## Mn3Ir in P63/mmc, (0001) surface plane, 6.1 Å thick film
PET-OMat-S (machine-learned potential) results
surface energy: 2.42 J m-2

## PtCu2 in P-3m1, (11-20) surface, 4.0 Å film
PBE results
surface energy: 1.76 J m-2

## rocksalt TaC in Fm-3m, (001) surface plane, 6.7 Å thick film
PET-MAD-S 1.6 (machine-learned potential) results
surface energy: 1.58 J m-2
experiment: TaC (phase not stated): mean surface energy = 1.29 J/m² (1373 K)

## CdHgSeTe in P3m1, (11-20) surface, 4.5 Å film
PBEsol results
surface energy: 0.16 J m-2